Crystal, Case, Functional, Remark, Estimated final outward KE of escaped NH following a recoil of 13.11 eV [eV], Estimated outward translational energy of the desorbed N atom after a recoil of 13.83 eV [eV], Estimated outward translational energy of the desorbed N atom after a recoil of 16.51 eV [eV]
(0001)-oriented beta-Si3N4 with 6.0 NH2 plus 6.0 NH per nm² of surface, "recoil ejection of N from the surface, N sitting 2.10 Å below the top atom, 3-fold coordinated to substrate Si, kicked straight out along the normal, lateral cell area 1.50 nm², 0 K", r2SCAN molecular dynamics, not checked against measurements, 0.14, 0.39, 3.58